Simulation summary

At the rev-vdW-DF2//r2SCAN+rVV10 level, the etch step (*O)SiF2(CH3) + HF(g) + NH3(g) → *OH + NH3(g) + SiF3(CH3)(g) (HF breaking the last Si-O back bond, with NH3 as the proton's relay) on (101)-oriented α-cristobalite SiO2 with 4.9 single surface silanol groups per square nanometer (cell area 1.63 nm²) (remark: r2SCAN+rVV10 missed its lab check on barriers; a barrierless path may exist; a higher saddle may lie on the way; the saddle covers only a later part of the step) shows a transition-state energy (relative to the separated reactants) of -0.97 eV.
According to PBEsol on HSE06 geometries, Be(Ga)–Vac(O) in monoclinic Ga2O3 (charge 0, spin 1/2, on the Ga site with 4 O at a mean 1.84 Å and the O site with 3 Ga at a mean 1.91 Å, about Cs symmetry, nucleus: Be with 3 O at 1.56 to 1.59 Å, part of the defect, 3.9 Å from the atom with the most spin) (remark: this charge is never the stable one) has an isotropic ⁹Be hyperfine coupling a of -0.45 MHz, an axial ⁹Be hyperfine coupling b (A∥ = a + 2b) of -0.25 MHz, a quadrupole coupling eQVzz/h of ⁹Be of 2.00 MHz and a net spin on the atom (in its Voronoi cell) of 0.028 electrons.
According to r2SCAN-D4//ωB97X-D3(BJ), the gas-phase dissociative electron attachment e⁻ + Mg(SiMe3)Cl → Mg(SiMe3)⁻ + Cl (remark: not checked against measurements) has a thermochemical threshold energy at 0 K of 4.03 eV.
According to r2SCAN+rVV10//rev-vdW-DF2, the sublimation 1/2 Ga2(tBu)4(CH5N2)2(s) → GaC9H23N2(g) (CH5N2 has SMILES C[N-]N) (disordered molecular solid treated as ordered, P21/c symmetry, primitive cell of 2 formula units, packing assumed from the corresponding aluminum compound) (remark: the same calculation in rev-vdW-DF2 missed its lab check on differences between like compounds) has a static sublimation energy (no vibrations) of 158.8 kJ/mol and a sublimation enthalpy at 298 K of 154.9 kJ/mol.
According to r2SCAN, Cu in Fm-3m (tensile loading in the [211] direction, uniaxial stress state) (remark: past the first instability in r2SCAN) has a lowest phonon frequency (over a small supercell's wavevectors without the translations, negative if imaginary, at 10% tensile strain) of 1.51 THz and a lowest phonon frequency (over a small supercell's wavevectors without the translations, negative if imaginary, at 15% tensile strain) of -1.35 THz.
At the rev-vdW-DF2 level, the reaction H2O2* → 2 OH* on Mo(110) precovered with 2.3 (EtCp) per nm² (1.75 nm² cell) (remark: this method missed its lab check on clean surfaces' barriers; any barrier to entering the layer is left out; no saddle, as the path falls straight to the products; the top lies below the separated reactants or products) shows an energy of the proposed path's top relative to the gas-phase reactant of -0.52 eV.
According to optB88-vdW//rev-vdW-DF2, NH3(ads) → NH2(ads) + H(ads) on acetylacetonate-covered Ru(10-15) (1.8 ligands/nm²) (1.69 nm² cell, acac: acetylacetonate) (remark: the same calculation in rev-vdW-DF2 missed its lab check on clean surfaces' barriers; any barrier to entering the layer is left out) has an energy of the transition state relative to the gas-phase reactant of -0.38 eV.
According to PW6B95-D3(BJ) on a saddle from the learned potential OrbMol-v2, the vapor-phase conversion of PtCl2(CO)2 and N2O to PtOCl2(CO)2 and N2 via oxygen transfer (remark: not checked against measurements; DFT didn't confirm this saddle; strong spin-orbit coupling is left out; a far lower saddle may exist) has a transition-state electronic energy relative to the separated reactants (singlet path) of 260.2 kJ/mol.
According to HSE06, Nb(Hf) in monoclinic HfO2 in P21/c (lowest-energy structure taken separately for each charge) (remark: not checked against measurements) has a relaxation volume (charge -1, Fermi level at the valence band top) of 1.9 Å³ and a relaxation volume (charge -1, Fermi level at the conduction band bottom) of 1.8 Å³.
At the LDA level, perovskite BaTiO3 with 4 K at Ba sites and 4 Nb at Ti sites among 8 formula units (SQS (one configuration), zero-stress relaxation, monoclinic Cc, pseudocubic a ≤ b ≤ c, single domain at 0 K, constant strain (clamped)) (remark: the same calculation in r2SCAN+rVV10 missed its lab check; the cell is polar, so this may be a frozen ferroelectric's response) shows a lowest principal static permittivity of 90.8, a middle principal static permittivity of 102 and a highest principal static permittivity of 148.
At the rev-vdW-DF2 level, the band of the antisymmetric C-H stretch of CH3 bonded to C (4 modes per cell) at the reacting site before the step O-SiH2(NEt2)* + H2O → O-SiH2(OH)* + HNEt2 (earlier: SiH2(NEt2)2 binds at O-H and loses NEt2 as HNEt2) on amorphous InGaZnO4 with 6.9 OH/nm² (1.2 nm² surface cell) (remark: not checked against measurements; one small patch, and a learned potential made the glass) shows an infrared intensity (per cell, field normal to the surface) of 37 km/mol.
According to HSE06, O(As)–Si(Al) in zinc-blende AlAs (lowest-energy structure taken separately for each charge) (remark: not checked against measurements) has a relaxation volume (charge +1, Fermi level at the valence band top) of -24.1 Å³, a relaxation volume (charge +1, Fermi level at the conduction band bottom) of -27.4 Å³, a slope of the formation energy with tensile biaxial strain in the (001) plane (charge +1, Fermi level at the valence band top) of 119 meV/%, a slope of the formation energy with tensile strain under uniaxial stress along [110] (charge +1, Fermi level at the valence band top, minimum over orientations) of -3 meV/% and a slope of the formation energy with tensile strain under uniaxial stress along [110] (charge +1, Fermi level at the valence band top, maximum over orientations) of 119 meV/%.
According to r2SCAN on HSE06 geometries, Y(Al)–Vac(O) in sapphire (Al2O3) (charge +1, spin 1/2, about C1 symmetry, nucleus: O with 4 Al at 1.91 to 1.98 Å, 4.24 Å from the atom with the most spin) (remark: in a test radical the isotropic part was over 25% off the all-electron value) has an isotropic ¹⁷O hyperfine coupling a of -26.7 MHz and an axial ¹⁷O hyperfine coupling b (A∥ = a + 2b) of -4.52 MHz.
According to LAK on r2SCAN geometries, an O atom (bonded to 1 Ga and 3 Zn; 3.10 Å from the defect) at an O vacancy (charge 0; the missing O was bonded to 2 Ga and 1 Zn; nearest metals Ga at 1.5 Å, Ga at 1.6 Å, Zn at 2.3 Å, Zn at 3.3 Å and Ga at 3.6 Å) in amorphous Ga-Zn-O with Ga:Zn = 1:1 (remark: such values missed their lab check; a learned potential made the glass) has a quadrupole coupling C_Q of ¹⁷O of -2.05 MHz.
At the rev-vdW-DF2//r2SCAN+rVV10 level, the reaction Al-N-H* + AlCl3 → Al-N-AlCl2* + HCl (next cycle's ligand exchange; following N-H* + AlMe3 → N-AlMe2* + CH4 and then N-AlMe2* + NH3 → N-AlMe(NH2)* + CH4 and then N-AlMe(NH2)* + NH3 → N-Al(NH2)2* + CH4; the grafted Al is bonded to one N and two NH2 of the surface) on β-Si3N4(0001) functionalized with 6.0 NH2 and 6.0 NH per square nanometer (cell area 1.50 nm²) (remark: r2SCAN+rVV10 missed its lab check on barriers) shows an activation barrier (from the adsorbed state) of 0.83 eV, a transition-state energy (relative to the separated reactants) of -1.76 eV, a reverse barrier (from an intermediate) of 0.19 eV and an overall barrier (largest rise from any state to a later one, desorption included) of 1.67 eV.
According to optB86b-vdW, a bilayer of GaSe-type GaInS2 (S-In-Ga-S from the bottom) on SnSe2 in AbC BaaB stacking (stacking written from the bottom layer up, anion sites capitalized, lattice mismatch fully accommodated by strain) (remark: not checked against measurements) has a valence band maximum relative to the vacuum above of -5.724 eV and a conduction band minimum relative to the vacuum above of -5.120 eV.
According to HSE06, an H atom in an interstitial position near the boundary between orthorhombic Hf0.5Zr0.5O2(100) and amorphous Al2O3 (d = 3.6 Å from interface 1 into a-Al2O3, bonding: 1 O (q = +1), 2 Al (q = -1)) (remark: one site in one model; includes a wider rearrangement of the stack; this method missed its lab check; includes rebonding) has a mass-weighted displacement ΔQ between the charge states (+1/-1) of 12.9 amu^½ Å.
At the HISS + one-dimensional multiphonon theory with HSE06 coupling level, interstitial N in HfZrO4 in Pc (net spin 1 μB at charge +2 and 0 μB at charge +1, in a metastable form at charge +1) (remark: the host also self-traps holes; such values missed their lab check badly, and real capture can be far faster) shows a direct multiphonon capture cross-section at 300 K (hole capture at charge +1) of 2.2e-16 cm².
At the rev-vdW-DF2 level, the band of the less bonded N-H stretch of hydrogen-bonded NH2 bonded to Al (one mode per cell) at the reacting site after the step N-H* + HfCl4 → N-HfCl3* + HCl on AlN(10-10) surface with each top-layer Al capped by one NH2 and each top-layer N by one H (0.9 nm² surface cell) (remark: the product may have lower forms) shows a harmonic wavenumber of 3463 cm-1.
According to HISS, an O vacancy near the interface of amorphous HfO2 on amorphous SiO2 (model 2) (1.2 Å into the amorphous SiO2 from interface 1, total charge 0, reaction: Si-Si + HF → Si-F + H-Si) (remark: one path at one site in one model; an end point may not be fully relaxed; may include a change elsewhere in the stack; the reactants have a lower arrangement; not checked against measurements) has an energy of the initial state relative to the neutral site alone and HF in the gas of -0.23 eV.
According to optB88-vdW//rev-vdW-DF2, oxygen-assisted abstraction IrH(CO)4* + O* → IrH(CO)3* + CO2* on Ir(111) precovered with 7.4 O per nm² (supercell area of 1.61 nm²) (remark: the same calculation in rev-vdW-DF2 missed its lab check on clean surfaces' barriers; an adsorbed state may be short-lived; the barrier may be too low, as DFT didn't follow the whole path; DFT didn't follow the whole path; an earlier saddle may be higher) has an activation barrier from the separately adsorbed reactants of 0.65 eV.
At the PBEsol level, a 6-atom antimony cluster supported on monolayer HfS2 in the 1T phase (lowest-energy geometry found, no chemical reaction with the support) (remark: the same calculation in r2SCAN+rVV10 missed its lab check) shows a binding energy per atom against isolated adatoms (positive if bound) of 1.64 eV, an energy to detach one atom as an isolated adatom of 1.51 eV, a binding energy per atom against free atoms (positive if bound) of 2.65 eV, an energy to split into adsorbed clusters of 4 and 2 atoms of 1.40 eV and an energy to split into adsorbed clusters of 3 and 3 atoms of 1.26 eV.
At the PBEsol ΔSCF on HSE06 geometries level, a Si atom (bonded to 1 S at 2.11 Å, 2 Ge at 2.34 Å and 1 Si at 2.42 Å; bonded to the added S; 0.9 Å into the Si0.75Ge0.25 from the Si0.75Ge0.25/SiO2 interface at the channel's lower face) at a Si dangling bond (backed by two Ge and one Si) with added S (charge -1; 0.2 Å into the Si0.75Ge0.25 from the Si0.75Ge0.25/SiO2 interface at the channel's lower face) in a stack of HfO2/SiO2 on Si0.75Ge0.25(001) strained to Si (remark: atoms' shifts narrowly missed their lab check; one small model of the interface; the alloy is an ordered stand-in; the frozen core made Si's shifts 12% too large in test molecules) shows a core-level Si 2p binding-energy shift (relative to the mean line inside the Si0.75Ge0.25 without the defect) of 0.31 eV, an initial-state part of the Si 2p shift (relative to the mean line inside the Si0.75Ge0.25 without the defect) of 0.17 eV and a final-state (screening) part of the Si 2p shift (relative to the mean line inside the Si0.75Ge0.25 without the defect) of 0.14 eV.
According to HSE06 (relaxed in HSE06), interstitial O in amorphous In-Ga oxide (In:Ga = 3:1) (at a site where it rests at charge 0 as a peroxide ion, with O bonded to Ga at 2.07 Å, In at 2.25 Å, In at 2.61 Å, and O bonded to In at 2.05 Å, In at 2.19 Å, Fermi level at the conduction band minimum, against ½O2) (remark: a learned potential made the glass; not checked against measurements, and a related check on crystals missed; one site in one model; a lower form of another sort isn't counted) has a formation energy (charge -1) of 0.69 eV.
According to RPBE on rescaled r2SCAN geometries, MoSi2 in I4/mmm has a formation energy of -0.47 eV per atom. When it is measured, the formation enthalpy is -31.48 kcal/mol (298 K).
According to transition-state theory on r2SCAN+rVV10, the etch step (*Ge)GeH2(OH) + HF(g) → *GeH + GeH2F(OH)(g) (HF breaking the last Ge-Ge back bond) on Ge(111):H (1 H per top Ge) (cell area 1.25 nm²) (remark: this method missed its lab check on barriers) has a log10 of the rate of crossing the barrier in s⁻¹ (from the gas at 1 Torr, per free site, 25 °C) of -19.4, a log10 of the rate of crossing the barrier in s⁻¹ (from the gas at 1 Torr, per free site, 250 °C) of -9.9, a log10 of the rate of crossing the barrier in s⁻¹ (from the gas at 1 Torr, per free site, 600 °C) of -4.7, a log10 of the rate constant of crossing the barrier in s⁻¹ (from the adsorbed state, 25 °C) of -18.4, a log10 of the rate constant of crossing the barrier in s⁻¹ (from the adsorbed state, 250 °C) of -5.2 and a log10 of the rate constant of crossing the barrier in s⁻¹ (from the adsorbed state, 600 °C) of 1.8.
At the r2SCAN molecular dynamics level, the recoil ejection of O from the surface of bare hexagonal La2O3(0001) (topmost O, bonded to 3 La atoms of the slab, initial velocity along the outward normal, 1.20 nm² supercell, T = 0 K) (remark: not checked against measurements; from the kinematics of one elastic head-on hit from behind, so not a sputtering threshold) shows a minimum He ion energy to give the threshold recoil of 15.8 eV, a minimum Ne ion energy to give the threshold recoil of 10.3 eV, a minimum Ar ion energy to give the threshold recoil of 12.4 eV, a minimum Kr ion energy to give the threshold recoil of 18.8 eV, a minimum Xe ion energy to give the threshold recoil of 26.1 eV and a minimum electron energy to give the threshold recoil of 69.1 keV.
At the RPBE//rev-vdW-DF2 level, the reaction Rh(C2H4)2(acac)* → Rh(C2H4)(acac)* + C2H4* on Rh(111) precovered with 10.2 Si per nm² (1.57 nm² cell, acac: acetylacetonate) (remark: no saddle was found on the path; the clean surface's value is doubtful; further bonds break past the saddle; it binds differently on the clean surface) shows an energy of the proposed path's top less that on the clean surface, both relative to the gas of -2.19 eV.
At the r2SCAN level, Sn diffusion via vacancies in Ti2AlN in P63/mmc (on the Al sublattice, in a pair with one Al vacancy) shows a magnetic moment of Sn (at the transition state) of 0 μB, a relaxation volume (at the transition state) of 5.9 Å³, a shortest Sn-Ti distance (at the transition state) of 2.80 Å and a shortest Sn-Al distance (at the transition state) of 3.00 Å.
At the r2SCAN level, an added helium atom in amorphous WN (in one cell, at the most stable site, with nearby atoms N 2.33, N 2.40, N 2.44, W 2.45, N 2.48, N 2.60, N 2.63, N 2.64, W 2.93, W 2.98, W 3.07, W 3.07, W 3.12 Å away, without zero-point energy) (remark: not checked against measurements; a learned potential made the glass) shows a solution energy at the most stable site (per atom, from He gas) of 0.55 eV.
According to r2SCAN + T-matrix and Boltzmann transport, W(Si) in zinc-blende SiC (defect charge +1, spin moment 1 μB, 1×10²⁰ defects per cm³, phonon-electron scattering not included) (remark: this method missed its lab check on dopants that give free carriers; the defect's scattering is probably a little low; leaves out scattering by the defect's spin or reorientation; the force constants are rough) has a lattice thermal conductivity at 300 K (free paths limited by boundaries to 20 nm) of 28.4 W/(m K), a lattice thermal conductivity at 300 K (free paths limited by boundaries to 100 nm) of 57.4 W/(m K) and a lattice thermal conductivity at 300 K (free paths limited by boundaries to 1000 nm) of 83.0 W/(m K).
At the transition-state theory with Eckart tunneling on ωB97M-V//ωB97X-D3(BJ) level, the gas-phase protolysis Pt(MeCp)(CH3)3 + CH3C(O)OH → Pt(CH3C(O)O)(CH3)3 + MeCpH (MeCpH: 1-methylcyclopentadiene) (remark: this method missed its lab check on rates; part of the path wasn't followed, so the barrier may be higher) shows a log10 of the rate constant in cm³ molecule⁻¹ s⁻¹ (100 °C, high-pressure limit) of -25.9, a log10 of the rate constant in cm³ molecule⁻¹ s⁻¹ (200 °C, high-pressure limit) of -23.8, a log10 of the rate constant in cm³ molecule⁻¹ s⁻¹ (300 °C, high-pressure limit) of -22.4 and a log10 of the rate constant in cm³ molecule⁻¹ s⁻¹ (400 °C, high-pressure limit) of -21.3.